formula	space group	system	method	result
ordered W$_{0.25}$Mo$_{0.75}$	P4/mmm	-	DFT-PBEsol	elastic stiffness constant C$_{33}$ 508.4 GPa; elastic stiffness constant C$_{44}$ 116.7 GPa; VRH Poisson's ratio 0.303; polycrystalline longitudinal sound velocity 6.084 km s⁻¹; polycrystalline transverse sound velocity 3.236 km s⁻¹; elastic Debye temperature θ$_D$ 432.4 K
BeSeTeZn	R3m	-2% biaxial strain parallel to (0001)	DFT-PBEsol	elastic stiffness constant C$_{33}$ 138.1 GPa; elastic stiffness constant C$_{44}$ 29.21 GPa; elastic strain energy 8.526 meV per atom; average in-plane normal stress (+ tensile, − compressive) -2.878 GPa; VRH Poisson's ratio 0.287; polycrystalline longitudinal sound velocity 4.671 km s⁻¹